First-principles data

When the (11-20) facet of Fe2LaSi (R-3m, rhombohedral) (t_film = 6.1 Å) is calculated with r2SCAN, the surface energy per unit area is 1.51 J/m2.
We ran HSE06 on the (11-20) facet of Y4C2Te (R-3m, rhombohedral) (t_film = 5.5 Å) (remark: doubtful: it includes the strain energy of another functional's geometry) and found that its surface energy per unit area is 1.21 J/m2.